First-principles data

Formula & System & Theory & Remark & Fermi level, counted upwards from the conduction band minimum, at which the ion takes two electrons and parts into a neutral O vacancy and a distant ion (charge +1) [eV] \\
\hline
F_O in a-InGaZnO4 (cooling rate 270 K/ps) & site: O, original bond lengths: O–Ga 1.90 and 2.04 Å, O–In 2.12 and 2.30 Å & HSE06 (relaxed in HSE06) & a learned potential made the glass; not checked against measurements; one site in one model; includes a lasting rearrangement of the glass & 0.69 \\
substitutional fluorine impurity (F_O) in an amorphous oxide of In and Zn in the atomic ratio 5:1 & O site, first coordination shell in the undefected structure: 2 Zn (1.87, 1.91 Å) + 1 In (2.03 Å) & DD-PBE0 & a learned potential made the glass; not checked against measurements; one site in one model & 0.67 \\
substitutional chlorine impurity (Cl_O) in an amorphous oxide of Ga and Zn in the atomic ratio 2:1 & site: O, original bonds: O–Ga 1.87 Å, O–Ga 1.90 Å, O–Ga 1.94 Å & DD-PBE0 & a learned potential made the glass; not checked against measurements; one site in one model & -0.63 \\
Cl on O's site in amorphous In-Ga-Zn oxide (In:Ga:Zn = 1:2:1) & at an O site originally bonded to Ga at 1.84 Å, Ga at 1.93 Å, In at 2.10 Å, Zn at 2.30 Å & HSE06 hybrid DFT & a learned potential made the glass; not checked against measurements; one site in one model; includes a lasting rearrangement of the glass & 0.40 \\